Calculated properties

| formula | system | functional | remark | thermodynamically stable charge state for all Fermi levels in the gap of amorphous InGa3Zn2O8 [e] |
|---|---|---|---|---|
| H interstitial near the amorphous HfO2/amorphous InGa3Zn2O8 interface | depth of 0.6 Å in amorphous InGa3Zn2O8 from interface 2, 1 O neighbor(s) in charge state +1, 1 Ga and 1 Hf neighbor(s) in charge state -1 | DFT-HSE06 | one site in one model; shallow levels aren't counted | 1 |
| Ge replacing Ga near the interface of an amorphous Al2O3 layer on amorphous InGa3Zn2O8 | at a depth of 2.1 Å in amorphous InGa3Zn2O8 from interface 1 | HISS | one site in one model; shallow levels aren't counted | 1 |